Computed values

Task: estimate the transition-state theory on ωB97M-V//r²SCAN+rVV10 result for the reaction [C5H13O2Si]* + Hf(MeCp)2Me(OMe) → Me* + [C5H13O2Si]Hf(MeCp)2(OMe)* (Hf(MeCp)2Me(OMe) = methoxo(methyl)bis(methylcyclopentadienyl)hafnium) at a full inhibitor layer of trimethoxy(propyl)silane (bound by Si(nPr)(OMe)3 + H* → SiC5H13O2* + CH4O; 2.5 per nm²) on amorphous HfO₂ surface with an OH density of 6.7 nm⁻² (10 Pa gas pressure, 1.19 nm² cell) (remark: not checked against measurements; from a constrained structure, not a true saddle; one patch of a glass that a learned potential made; the final products' energy is unknown; with estimated vibrations).
Answer: base-10 logarithm of the per-site net rate in s⁻¹ at 150 °C, assuming no competing reactions -30.8, base-10 logarithm of the per-site net rate in s⁻¹ at 250 °C, assuming no competing reactions -25.7 and base-10 logarithm of the per-site net rate in s⁻¹ at 350 °C, assuming no competing reactions -22.2

Task: estimate the PBEsol (partly with r²SCAN force constants) + T-matrix and Boltzmann transport result for a P-on-Ga substitution (PGa) in gallium arsenide (N_defect = 1e20 cm^-3, charge state +2, free-carrier scattering omitted) (remark: the same calculation in r2SCAN missed its lab check on dopants that give free carriers; the defect's scattering is probably a little low).
Answer: phonon heat conductivity at a temperature of 200 K 42.5 W/m-K, phonon heat conductivity at a temperature of 400 K 21.2 W/m-K and phonon heat conductivity at a temperature of 600 K 13.9 W/m-K

Q: What does LAK on r²SCAN geometries give for InGaZnO₄ (R3m) doped with titanium to 7.7×10²⁰ atoms/cm³ (6.25% of the indium sites) (Ga/Zn layer-ordered crystal, periodic neutral dopants, pristine r2SCAN cell, no SOC) (remark: the same calculation in HSE06 missed its lab check; dopant states pin the Fermi level, so the carrier count is an estimate)?
A: The Moss–Burstein shift from rigid-band filling of the pure host to the same electron concentration is 0.907 eV, the optical mass for the same number of electrons added to the frozen bands of the undoped host is 0.381 m₀ and the unscreened plasma energy of the undoped host in the rigid-band approximation at the same electron concentration is 1.55 eV.

Q: What does RPBE ΔSCF on r²SCAN+rVV10 geometries give for an O atom (bonded to C; one of 2 alike) of intact adsorbed CoCp(CO)2 on clean Rh(111) (adsorbed at an areal density of 1.01/nm²) (remark: its lab check passed, but had no case like this; at best metastable, as a reacted form is lower)?
A: The binding energy of the O 1s photoemission line (zero at the Fermi level, calibrated using one measured line) is 531.10 eV.